{"compound": "Ta₂Se", "space_group": "P4/nmm, no. 129", "system": "sheet, 1-layer-thick film", "method": "HSE06+D3(BJ)", "work function [eV]": 3.59}
{"compound": "orthorhombic cadmium stannate", "system": "ruthenium substituting for tin, on 1 of 4 sublattice sites", "method": "PBEsol", "remark": "doubtful", "calculated widest gap near the Fermi level [eV]": 0.538}